When magnesium cadmium palladium silicide (MgCdPd3Si) in #160 is calculated with HSE06 hybrid DFT (remark: without LO-TO splitting), the highest zone-center phonon is 340 cm-1. When Cr2Mn intermetallic in #63 ((010) in-plane biaxial strain of +0.8%) is calculated with DFT (PBEsol) (remark: without LO-TO splitting), the highest zone-center phonon is 332 cm-1. When SnSTe in I212121 (-3% uniaxial strain along [100]) is calculated with r2SCAN meta-GGA (remark: without LO-TO splitting), the highest zone-center phonon is 325 cm-1. When R-niobium(V) oxide is calculated with r2SCAN meta-GGA (remark: without LO-TO splitting), the highest zone-center phonon is 826 cm-1. Experiment gives Nb2O5 (C2/m) a highest zone-centre phonon of 995 cm⁻¹ (N, 298 K). When Pt2Mo-type MoNi2 is calculated with r2SCAN meta-GGA (remark: without LO-TO splitting), the highest zone-center phonon is 258 cm-1. We ran BEEF-vdW on GeBiTe2Se in #5 ((001) in-plane biaxial strain of +1%) (remark: without LO-TO splitting) and found that its highest zone-center phonon is 282 cm-1. We ran PET-OMAD-S (machine-learned potential) on Ta3Au intermetallic in #65 (remark: without LO-TO splitting) and found that its highest zone-center phonon is 170 cm-1. When W3MoS4Te4 in #156 (-3% biaxial strain in (0001), no Poisson relaxation) is calculated with PET-OMAD-S+D3(BJ) (machine-learned potential) (remark: without LO-TO splitting), the highest zone-center phonon is 435 cm-1. When Rb2InSbI6 in #146 (pressurized to 1 GPa) is calculated with DFT (PBEsol) (remark: without LO-TO splitting), the highest zone-center phonon is 123 cm-1. When copper lutetium selenide (CuLuSe2) in #156 is calculated with HSEsol (remark: without LO-TO splitting), the highest zone-center phonon is 232 cm-1. When Ga2At3 in #141 ((110) in-plane biaxial strain of +0.75%) is calculated with PET-MAD-S 1.6 (machine-learned potential) (remark: without LO-TO splitting), the highest zone-center phonon is 124 cm-1. When rubidium lanthanum indium chloride (RbLaIn2Cl6) in #146 is calculated with HSE06 hybrid DFT (remark: without LO-TO splitting), the highest zone-center phonon is 240 cm-1. We ran r2SCAN meta-GGA on Au4Ag2ZnCd intermetallic in #139 (remark: without LO-TO splitting) and found that its highest zone-center phonon is 157 cm-1. We ran r2SCAN meta-GGA on rubidium iron fluoride (RbFeF6) in #166 (with the lattice vectors of RbRuF6) (remark: without LO-TO splitting) and found that its highest zone-center phonon is 677 cm-1. We ran PET-OMAD-S (machine-learned potential) on CsTlY2Se4 in P-6m2 (remark: without LO-TO splitting) and found that its highest zone-center phonon is 227 cm-1. When Al3Ru2 intermetallic in #164 is calculated with PET-OMat-S (machine-learned potential) (remark: without LO-TO splitting), the highest zone-center phonon is 358 cm-1. When β-cobalt pyroarsenate (pressurized to 5 GPa) is calculated with HISS (remark: without LO-TO splitting), the highest zone-center phonon is 1103 cm-1. When In5P3As2 in C2 is calculated with r2SCAN meta-GGA (remark: without LO-TO splitting), the highest zone-center phonon is 329 cm-1. When BaMg3La2 intermetallic in #123 (-3% [110] uniaxial strain) is calculated with HSE06 hybrid DFT (remark: without LO-TO splitting), the highest zone-center phonon is 208 cm-1. We ran PET-MAD-S 1.6 (machine-learned potential) on MgAg2GeSe4 in #82 (-0.8% [100] uniaxial strain) (remark: without LO-TO splitting) and found that its highest zone-center phonon is 285 cm-1. We ran DFT-LDA on CaCP2 in R-3m (remark: without LO-TO splitting) and found that its highest zone-center phonon is 1310 cm-1. We ran PET-OMat-S (machine-learned potential) on Gd3CoSn intermetallic in #221 (remark: without LO-TO splitting) and found that its highest zone-center phonon is 165 cm-1. When HfMoGe in Pnma (-1% biaxial strain in the (010) plane) is calculated with SevenNet-0 (machine-learned potential) (remark: without LO-TO splitting), the highest zone-center phonon is 241 cm-1. When B3AlP3As in #38 (pressurized to 3 GPa) is calculated with DFT (PBEsol) (remark: without LO-TO splitting), the highest zone-center phonon is 702 cm-1. When SrRhGeSi2 in I4mm is calculated with PET-OMat-S (machine-learned potential) (remark: without LO-TO splitting), the highest zone-center phonon is 322 cm-1. When V6PtCd in Pm-3 is calculated with DFT (PBEsol) (remark: without LO-TO splitting), the highest zone-center phonon is 309 cm-1. We ran r2SCAN meta-GGA on potassium lithium thorium sulfide (K2Li2ThS4) in #12 (remark: without LO-TO splitting) and found that its highest zone-center phonon is 406 cm-1. When KNaSbH in #156 is calculated with r2SCAN meta-GGA (remark: without LO-TO splitting), the highest zone-center phonon is 1707 cm-1. When SnSiS4 in #82 is calculated with DFT (PBEsol) (remark: without LO-TO splitting), the highest zone-center phonon is 524 cm-1. We ran MACE-MPA-0 (machine-learned potential) on TaRuNiCu in I-4m2 (remark: without LO-TO splitting) and found that its highest zone-center phonon is 216 cm-1. When KBrCl2 in R-3m (on the lattice of RbBrCl2) is calculated with vdW-DF-cx (remark: without LO-TO splitting), the highest zone-center phonon is 259 cm-1. We ran DFT (PBEsol) on calcium bismuth bromide (Ca2BiBr) in #166 (remark: without LO-TO splitting) and found that its highest zone-center phonon is 196 cm-1.